We ran r2SCAN+rVV10 shifted to the HSE06 gap on RbNCl (space group P21/c) and found that its refractive index at 589 nm (at 44° from c) is 1.44, its refractive index at 589 nm (along b) is 1.45 and its refractive index at 589 nm (at 42° from a) is 1.47.
We ran r2SCAN+rVV10 shifted to the HSE06 gap on hexagonal AsK4Na2P (space group P-6m2, no. 187) and found that its refractive index at 589 nm (across c) is 2.95 and its refractive index at 589 nm (along c) is 3.06.
When trigonal Ba3P2Se8 (space group P-3m1, no. 164) is calculated with r2SCAN+rVV10 shifted to the HSE06 gap, the refractive index at 589 nm (across c) is 2.70 and the refractive index at 589 nm (along c) is 2.63.
We ran r2SCAN+U+rVV10 shifted to the HSE06 gap on K2MnSnI6 (space group R-3) and found that its refractive index at 589 nm (across c) is 2.42 and its refractive index at 589 nm (along c) is 2.38.